Calculated properties

Calculations on RbCoO<sub>2</sub> (I-42d, No. 122) with hybrid DFT (HSE06) yield a formation enthalpy of -1.41 eV/atom.

Calculations on Bi<sub>2</sub>TiO<sub>5</sub> (510) (Cm, No. 8) with DFT (r2SCAN) yield a surface formation energy of 0.79 J m-2.